Simulation summary

crystal & space group & functional & remark & E$_f$ [eV/atom] \\
\hline
GaB2N2P & Imm2 & GGA-PBEsol & - & -0.61 \\
Zr2SnPtS8 & C2/c & GGA-PBEsol & doubtful: it includes the strain energy of another functional's geometry & -0.92 \\
HfZr3S8 & Cmmm & GGA-PBE & doubtful: it includes the strain energy of another functional's geometry & -1.33 \\
rhombohedral Cu$_5$S$_2$Se$_2$Te & R3m & RPBE & - & 0.01 \\